Formula, Symmetry, System, Theory, Remark, Result
C40 molybdenum disilicide, -, H(i) center, DD-RSH-CAM, this method missed its lab check, upper limit of the stable charge-state range 1 e; lowest thermodynamically stable charge state 0.00 e
"p(2×2)-O/Ir(111) (0.25 ML, fcc hollow)", -, "N atom (bonded to 2 C and Hf; N-C 1.36 to 1.46 Å, N-Hf 2.18 Å; one of 2 alike) of intact adsorbed HfCp(NMe2)3, at a coverage of 0.98/nm²", r²SCAN on r²SCAN+rVV10 geometries, -, "Bader charge on N in the ground state -1.30 e; final-state Bader charge of N, including the core-hole charge -1.23 e; increase in the adsorbate's Bader electron population with the core hole (an overestimate of the charge transfer) 0.70"
interstitial C at the (211) twin boundary in θ-CuAl2, -, one solute atom per 0.74 nm², RPBE, not checked against measurements, "segregation energy at the most stable site, relative to an interstitial site in bulk CuAl2 (negative = favourable) -0.14 eV"
gaseous TeO(OH)2, -, name: dihydroxooxotellurium, ωB97X-D3(BJ), -, min. Te-O distance (centre to ligand) 1.773 angstrom; longest Te(center)–O(ligand) distance 1.920 angstrom; smallest O–Te–O bond angle 98 deg; maximum O-Te-O angle 101 deg
amorphous InGaZnO4 generated with a cooling rate of 3 K/ps, -, "O atom (bonded to 2 In, 1 Ga and 1 Zn; 3.62 Å from the defect) at interstitial H (charge +1; as a hydroxyl; nearest metals Zn at 2.5 Å, In at 2.6 Å, Ga at 2.9 Å, Zn at 2.9 Å and Zn at 3.1 Å)", DFT (r2SCAN), "not checked against measurements; a learned potential made the glass; includes a lasting rearrangement of the glass; without the cell's charged background, about 0.2 eV higher per unit of positive charge; with the core hole its sign may differ", initial-state chemical shift of the O 1s binding energy from its mean in the defect-free film 0.22 eV; initial-state O 1s core-level shift (CLS) from the same atom's binding energy in the pristine structure 0.22 eV
gaseous Re(OH)2, -, name: dihydroxorhenium, PBE0-D3(BJ)//ωB97X-D3(BJ), not checked against measurements; a ground state's spin is unsure, adiabatic IE 7.50 eV; EA_v 0.54 eV
gas-phase dissociative electron attachment e⁻ + Te(SiMe3)F → TeF⁻ + SiMe3, -, -, PBE0-D3(BJ)//ωB97X-D3(BJ), not checked against measurements, thermochemical onset at 0 K 0.72 eV
Y2Ru3Ge5, Ibam, "r2SCAN structure, axes c < a < b", r²SCAN with spin–orbit coupling + Boltzmann transport with a constant relaxation time, the same calculation in r2SCAN missed its lab check on Hall coefficients for a constant mean free path; the mean Hall coefficient's sign depends on the scattering that is assumed; so anisotropic that a polycrystal's value can lie far from the mean, "ordinary Hall coefficient R_0 at 295 K in a weak field parallel to a (negative for electron-like carriers) -7.23 ×10⁻¹⁰ m³/C; ordinary R_H at 295 K (H ∥ b, low-field limit, negative if electron-like) 14.3 ×10⁻¹⁰ m³/C; ordinary part of the weak-field Hall coefficient at 295 K for H//c (R_H < 0 if electron-like) 11.6 ×10⁻¹⁰ m³/C; low-field ordinary Hall constant at 295 K, averaged over field directions (positive if hole-like) 6.23 ×10⁻¹⁰ m³/C"
the gas-phase reaction SiH2(NHtBu)2 + NH3 → SiH2(NH2)(NHtBu) + tBuNH2, -, -, r²SCAN-D4//PBE0-D3(BJ), not checked against measurements; the barrier from the reactants' complex may be much higher, "ΔH‡ (298 K), one step, relative to separated reactants 98.3 kJ mol⁻¹"
aqueous oxidation of the Si-As bond of SiH2(OH)-AsH2 (a cluster model of arsenic-doped silicon) by H2O2, -, "1 M etchant, +3 explicit H2O, multi-step oxidation", B3LYP-D4/C-PCM, this method missed its lab check, "Gibbs free energy rise ΔG (25 °C, between the two barrier-defining points of ωB97M-V) 91.3 kJ mol⁻¹"
CF4 on Si(110) terminated by one H atom per surface Si atom, -, "coverage 0.80 × 10¹⁴ cm⁻², molecular state", r²SCAN+rVV10, -, "d_min(F_ads···Si_surf), nonbonded 3.53 angstrom; maximum change in C–F bond length upon adsorption -0.001 angstrom"
non-crystalline In–Ga–Zn oxide with [In]:[Ga]:[Zn] = 5:1:6, -, "Zn atom (bonded to 4 O; 2.91 Å from the defect) at interstitial H (charge -1; as H on metal; nearest metals In at 2.1 Å, In at 2.2 Å, In at 2.2 Å, In at 2.9 Å and Zn at 2.9 Å)", HSE06 on r²SCAN geometries, such values missed their lab check; a learned potential made the glass; usually not the lowest form at this charge, ⁶⁷Zn quadrupolar coupling constant C_Q 14.0 MHz
I⁻ production by DEA to gas-phase SnBr3I with SnBr3 as the neutral fragment, -, -, CCSD(T)//ωB97X-D3(BJ), not checked against measurements, thermochemical onset at 0 K -0.59 eV
the reaction AlCl3F* → AlCl2F* + Cl* on Al-terminated γ-TiAl(110), -, -, RPBE//rev-vdW-DF2, this method puts whole depositions too far uphill, "reaction energy E_rxn, non-interacting separate adsorbates -0.27 eV"
zirconium dioxide, P42/nmc, "tetragonal structure, in tension along [001], other stresses relaxed", DFT (r2SCAN), past the first instability in r2SCAN, strain energy at 20% tensile strain 190.9 meV/atom; strain energy at 22.5% tensile strain 220.8 meV/atom
sapphire (aluminum oxide), -, "In diffusing interstitially, path: the lowest for long-range travel along one line, charge +1", DFT (PBEsol), a rival form or path lies close; not checked against measurements, "ΔV_m (> 0 if the migration barrier rises under compression) 2.5 Å^3; dE_m/dε for in-plane biaxial strain, (001) plane (ε > 0 in tension) -296 meV/%; smallest signed change in migration barrier per unit tensile strain over all orientations, uniaxial stress along [100] -152 meV/%; maximum strain derivative of the migration barrier over orientations, uniaxial stress along [100] (tensile strain positive) -13 meV/%"
non-crystalline In–Ga–Zn oxide with [In]:[Ga]:[Zn] = 4:2:3, -, "O atom (of a hydroxyl; neighbours In at 2.13 Å (which has 5 O), Zn at 2.16 Å (4 O), In at 2.22 Å (5 O); H at 0.976 Å; 0.98 Å from the defect) at interstitial H (charge +1; as a hydroxyl; nearest metals In at 2.6 Å, In at 2.7 Å, Zn at 2.9 Å, In at 3.2 Å and In at 3.3 Å)", HSE06 on r²SCAN geometries, such values missed their lab check; a learned potential made the glass, nuclear quadrupole coupling constant C_Q of ¹⁷O -5.93 MHz; electric field gradient asymmetry parameter 0.42
3-layer stack of InSe in AbbA BccB CbbC stacking, -, "registry given bottom first, anions in caps", r²SCAN+rVV10, -, distance between neighboring atomic planes at the interface of layers 1 and 2 from the bottom 3.118 angstrom; distance between neighboring atomic planes at the interface of layers 2 and 3 from the bottom 3.165 angstrom
free-standing (100) slab of tetragonal (P42/nmc) HfO2 with 8 cation layers, -, "(a, b, c) = (3.6, 3.6, 5.2) Å for indexing, 2:1 F-for-O exchange on both faces, 3 O replaced per face per 37 Å² cell", r²SCAN+rVV10, "not checked against measurements; it may have no barrier to the lower form; rough, as the bare film leaves this phase; only metastable", "reaction energy relative to the bare film per O replaced by 2 F, consuming HF and releasing H2O (negative if favorable) -1.844 eV"
"Mo(110), with half a layer of O in threefold hollows (2×1)", -, "surface Mo atom (bonded to O and 10 Mo, and to O and C of the adsorbate; 1.2 Å below the adsorbate-free surface's top heavy atom; one of 2 alike) beside intact adsorbed tricarbonyl(1,3-cyclohexadiene)ruthenium, coverage 0.89 per nm²", r²SCAN on r²SCAN+rVV10 geometries, "at best metastable, as a reacted form is lower", "Bader charge on Mo in the ground state 0.62 e; final-state Bader charge of Mo, including the core-hole charge 0.16 e"
amorphous In-Ga oxide (In:Ga = 1:1), -, "O atom (neighbours Ga at 1.89 Å (which has 5 O), In at 2.13 Å (5 O), In at 2.14 Å (6 O)), defect-free, quenched sample 4", DFT (r2SCAN), not checked against measurements; a learned potential made the glass, initial-state chemical shift of the O 1s binding energy from its mean in the defect-free film -0.70 eV
amorphous In-Zn oxide (In:Zn = 1:2), -, "O atom (bonded to 2 In and 2 Zn; 3.41 Å from the defect) at an O vacancy holding two H (charge +2; as one H on metal and a hydroxyl; the missing O was bonded to 2 In and 2 Zn; nearest metals Zn at 1.9 Å, In at 2.0 Å, In at 2.3 Å, Zn at 3.0 Å and Zn at 3.5 Å)", DFT (r2SCAN), "such values missed their lab check; a learned potential made the glass; the sign means little, as η is near 1", nuclear quadrupole coupling constant C_Q of ¹⁷O -1.25 MHz; electric field gradient asymmetry parameter 0.90
"dissociative electron ionisation of an isolated AlFBr2 molecule into AlBr2⁺, atomic fluorine and 2 outgoing electrons", -, -, CCSD(T)//ωB97X-D3(BJ), not checked against measurements, thermochemical onset at 0 K 14.15 eV
HNEt2 adsorbed on α-cristobalite SiO2(101) with 4.9 single silanols per nm², -, "coverage 0.61 × 10¹⁴ cm⁻², molecular state", r²SCAN+rVV10, "at best metastable, as a reacted form is lower in r2SCAN+rVV10", net atoms-in-molecules (Bader) charge on the adsorbate 0.11 e; shift in the local vacuum level above the surface upon adsorption -0.49 eV